amorphous SiO₂ with 4.1×10¹⁴ OH/cm², reaction O-[C3H9Si]* + WF6 → O-WF5* + [C3H9Si]F at a full inhibitor layer of (dimethylamino)trimethylsilane (bound by SiMe3(NMe2) + H* → SiC3H9* + C2H7N; 2.8 per nm²), less one molecule per cell,, 1.45 nm² of surface per supercell by optB88-vdW//r2SCAN+rVV10 (remark: not checked against measurements; one patch of a glass that a learned potential made; the slab has a lower form) -> ETS relative to the separated reactants 1.48 eV, activation barrier from the adsorbed state 1.99 eV, adsorbed-product state energy with respect to the isolated reactants -0.74 eV, overall reaction energy, separated reactants to separated products -0.05 eV